Computed values

| Compound | Case | Method | Remark | ¹¹⁵In C_Q [MHz] |
|---|---|---|---|---|
| amorphous In-Ga-O with In:Ga = 3:1 | In atom (bonded to 5 O at 2.02 to 2.22 Å), defect-free, melt-quenched sample 2 | HSE06 on r2SCAN geometries | such values missed their lab check, which had only other elements; a learned potential made the glass; the sign means little, as η is near 1 | -299 |